AM05 run on monoclinic Ca3Y3As2PS3 [Cm, monoclinic] (remark: doubtful: it includes the strain energy of another functional's geometry) finished: mixing energy relative to CaYAsS and CaYPS in the R3m structure = 1.098 meV per atom